First-principles data

formula  symmetry  system  theory  density of states within about 0.4 eV of the Fermi energy [states/eV per atom]
MoTa5N6  P31m  neutral tantalum vacancy (VTa) (6-fold site), cell size N_atoms = 36  DFT-PBEsol  0.175